DFT-PBE predicts that orthorhombic TiRh2CuAl8 (Cmmm, #65) (under uniaxial strain of +3% in the [001] direction) has an a of 5.421 angstrom, a lattice parameter b of 8.883 angstrom, a lattice parameter c of 9.080 angstrom, a ρ of 4.049 g cm⁻³, a mean distance to the closest neighbouring atom of 2.609 angstrom and a minimum first-shell distance around Rh of 2.602 angstrom.
DFT (r2SCAN) predicts that Pu2C3-type diyttrium tricarbide has an a of 8.243 angstrom, a ρ of 5.071 g cm⁻³, a mean distance to the closest neighbouring atom of 1.803 angstrom, a minimum first-shell distance around C of 1.332 angstrom and a distance from carbon to the furthest atom in its first coordination sphere of 1.332 angstrom. As measured, Y2C3 (I-43d) has a = 8.226 Å (Pu2C3 type) and a density of 5.09 g/cm³ (Pu2C3 type, X-ray density; prepared at 70 kbar, 1300 C, X-ray diffraction).
DFT-PBE gives vacancy-ordered double perovskite caesium hexachloroplumbate(IV) (under uniaxial strain of +2.25% in the [111] direction) an a of 10.87 angstrom, a ρ of 3.545 g cm⁻³, a mean distance to the closest neighbouring atom of 2.850 angstrom, a minimum first-shell distance around Cl of 2.575 angstrom, a distance from chlorine to the furthest atom in its first coordination sphere of 2.575 angstrom and a mean transverse strain ε_trans of -0.519 %. As measured, unstrained Cs2PbCl6 (K2PtCl6 type (J1_1), Fm-3m) has a = 10.44 Å.
PBE+U predicts that monoclinic Sr5Mn4CO13 (Pm, #6) has an a of 8.947 angstrom, a lattice parameter b of 3.818 angstrom, a lattice parameter c of 8.968 angstrom and a conventional-cell β of 90.30 deg.
rev-vdW-DF2 gives monoclinic Ge4SSe3 (Pm, #6) ((001) in-plane biaxial strain of -2.4%) an a of 4.266 angstrom, a lattice parameter b of 3.747 angstrom, a lattice parameter c of 10.96 angstrom, a ρ of 5.302 g cm⁻³, a mean distance to the closest neighbouring atom of 2.530 angstrom and a minimum first-shell distance around S of 2.444 angstrom.
DFT-PBE gives Ni3Cu3Sn2 (Amm2) (-1.5% biaxial strain in the (001) plane) an a of 4.250 angstrom, a lattice parameter b of 5.366 angstrom, a lattice parameter c of 9.507 angstrom, a ρ of 9.254 g cm⁻³, a mean distance to the closest neighbouring atom of 2.577 angstrom and a minimum first-shell distance around Sn of 2.632 angstrom.
DFT-PBEsol gives orthorhombic Hf3Zr (Pmm2, #25) (under an applied pressure of 0.5 GPa) an a of 3.167 angstrom, a lattice parameter b of 5.016 angstrom, a lattice parameter c of 5.473 angstrom, a ρ of 11.97 g cm⁻³, a mean distance to the closest neighbouring atom of 3.100 angstrom and a minimum first-shell distance around Hf of 3.098 angstrom.
DFT-PBEsol gives monoclinic GaAlInB5N8 (Pm, #6) ((001) in-plane biaxial strain of -0.75%) an a of 4.731 angstrom, a lattice parameter b of 2.762 angstrom, a lattice parameter c of 9.983 angstrom, a ρ of 4.807 g cm⁻³, a mean distance to the closest neighbouring atom of 1.620 angstrom and a minimum first-shell distance around N of 1.450 angstrom.
PBE+D3(BJ) predicts that GaVS2Se2 (P-4m2) (-4.5% biaxial strain in the (001) plane) has an a of 3.369 angstrom, a lattice parameter c of 11.71 angstrom, a ρ of 4.282 g cm⁻³, a mean distance to the closest neighbouring atom of 2.293 angstrom, a minimum first-shell distance around Ga of 2.384 angstrom and a distance from gallium to the furthest atom in its first coordination sphere of 2.384 angstrom.
PBE+D3(BJ) gives rhombohedral LiYPCl (R3m, #160) ((0001) in-plane biaxial strain of +1.5%) an a of 4.004 angstrom, a lattice parameter c of 18.71 angstrom, a ρ of 3.112 g cm⁻³, a mean distance to the closest neighbouring atom of 2.663 angstrom, a minimum first-shell distance around Li of 2.541 angstrom and a distance from lithium to the furthest atom in its first coordination sphere of 2.541 angstrom.
DFT (r2SCAN) gives monoclinic Ir2Pt2GeSi3 (Pm, #6) an a of 5.481 angstrom, a lattice parameter b of 3.583 angstrom, a lattice parameter c of 6.110 angstrom, a ρ of 12.89 g cm⁻³, a mean distance to the closest neighbouring atom of 2.414 angstrom and a conventional-cell β of 90.64 deg.
DFT-PBE gives corundum-type vanadium trioxide (R-3c, #167) (under uniaxial strain of -1.5% in the [0001] direction) an a of 4.887 angstrom, a lattice parameter c of 14.12 angstrom, a ρ of 5.114 g cm⁻³, a mean distance to the closest neighbouring atom of 1.968 angstrom, a minimum first-shell distance around O of 1.968 angstrom and a distance from oxygen to the furthest atom in its first coordination sphere of 2.039 angstrom. In experiments on unstrained V2O3 (corundum, R-3c), a = 4.952, c = 14.005 Å (298 K). In experiments on unstrained V2O3 (rhombohedral, R-3c), the density is 4.82 g/cm³.
DFT-PBEsol predicts that Mg5ZnO6 (C2/m) (-1.2% uniaxial strain along [100]) has an a of 12.85 angstrom, a lattice parameter b of 2.997 angstrom, a lattice parameter c of 5.983 angstrom, a ρ of 4.189 g cm⁻³, a mean distance to the closest neighbouring atom of 2.081 angstrom and a minimum first-shell distance around Zn of 2.104 angstrom.
DFT-PBEsol gives cubic magnesium difluoride (Pa-3, #205) (under an applied pressure of 10 GPa) an a of 4.817 angstrom, a ρ of 3.702 g cm⁻³, a mean distance to the closest neighbouring atom of 1.968 angstrom, a minimum first-shell distance around Mg of 1.968 angstrom, a distance from magnesium to the furthest atom in its first coordination sphere of 1.968 angstrom and a ΔV/V0 of -7.295 %. When MgF2 (sellaite, P42/mnm) at ambient pressure is measured, the density is 3.148 g/cm³.
DFT-PBEsol gives monoclinic Pt3NiGe2Si2 (Pm, #6) ((001) in-plane biaxial strain of -1.5%) an a of 5.494 angstrom, a lattice parameter b of 3.510 angstrom, a lattice parameter c of 6.054 angstrom, a ρ of 12.03 g cm⁻³, a mean distance to the closest neighbouring atom of 2.409 angstrom and a minimum first-shell distance around Pt of 2.411 angstrom.
DFT-PBE gives CoAs2 (Pnnm) (+2% uniaxial strain along [100]) an a of 5.222 angstrom, a lattice parameter b of 5.897 angstrom, a lattice parameter c of 3.080 angstrom, a ρ of 7.310 g cm⁻³, a mean distance to the closest neighbouring atom of 2.361 angstrom and a minimum first-shell distance around Co of 2.361 angstrom. Measurements on unstrained CoAs2 (orthorhombic, Pnnm) find a density of 7.2 g/cm³.